## CaC₂O₂N₂ (space group R3c)
r2SCAN+rVV10 results
net magnetization: 0.00 μB per atom

## Ti7Co3 (space group P63mc)
r²SCAN results
mass per unit volume: 5.60 g/cc
energy relative to competing phases: 115 meV atom⁻¹
cohesive energy: 4.83 eV/atom
Fermi-level density of states: 0.97 per eV per atom

## Cu₂GaBSe₄ (space group I4̄)
r²SCAN results
ΔH_f: -0.37 eV/atom

## Nd5AsS4 (space group I4/m)
r²SCAN results
shear modulus of elasticity: 45 GPa
elastic modulus (E): 116 GPa